Simulation summary

crystal, space group, case, theory, work function Φ [eV]
HfZr2, P6/mmm, (11-22) surface, DFT-r2SCAN, 3.7
Ge2Rh3Zr(0001) surface, P63/mmc, -, DFT-r2SCAN, 4.8
A15 AuTa3(111) surface, -, -, r²SCAN+rVV10, 4.2
Ti2Ge3Si, Pmma, (113) surface, DFT-r2SCAN, 4.5
D8m Si3W5(110) surface, -, -, r²SCAN+rVV10, 4.9
NbTeSe, P21/m, (001) surface, r²SCAN+D4, 5.4
Pd12Cu6Ga, R-3, (0001) surface, DFT-r2SCAN, 5.0
Ta2W(110) surface, I4/mmm, -, DFT-r2SCAN, 4.8
B2Mo3(211) surface, P4/mbm, -, DFT-r2SCAN, 4.4
Mo3Ta2(105) surface, I4/mmm, -, r²SCAN+rVV10, 4.7
BiScZr2(001) surface, I-4, -, DFT-r2SCAN, 3.5
MgAl2Ge2, P-3m1, (0001) surface, DFT-r2SCAN, 2.8